Calculated properties

FeNi<sub>9</sub>Cu<sub>2</sub> in P4/mmm was studied in SOGGA, where its net moment equals 0.64 μB per atom.
Mn6Si in R-3m was studied in r2SCAN (remark: doubtful), where its net moment equals 1.04 μB per atom.
Within PBEsol, Rh<sub>5</sub>Co in P-3m1 is found to have a net moment of 0.31 μB per atom.
Within vdW-DF-cx, ZnMn<sub>2</sub>CrO<sub>6</sub> in R3 is found to have a net moment of 0.40 μB per atom.